Computed values

rhombohedral LiNi5 (R32) was studied in RPA@PBEsol (remark: doubtful: it includes the strain energy of another functional's geometry), where its formation enthalpy equals 0.00 eV/atom.

monoclinic Sn3Cd3STe5 (Cm) was studied in PBEsol, where its formation enthalpy equals -0.29 eV/atom.

Within PET-MAD-S 1.6 (machine-learned potential), tetragonal Ta2WAl (P4/mmm) is found to have a formation enthalpy of -0.13 eV/atom.

Within r2SCAN, rhombohedral Co2Cu3 (R-3m) is found to have a formation enthalpy of 0.05 eV/atom.

Within HSE06, trigonal RbGaBiH (P3m1) is found to have a formation enthalpy of -0.30 eV/atom.

Within r²SCAN+D3(BJ), monoclinic Re3S3Se2Te (Cm) is found to have a formation enthalpy of -0.29 eV/atom.

Pd3Ga7 (Im-3m) was studied in SevenNet-l3i5 (machine-learned potential), where its formation enthalpy equals -0.45 eV/atom.

monoclinic Cs2KAg3O6 (C2/m) was studied in PBEsol, where its formation enthalpy equals -0.69 eV/atom.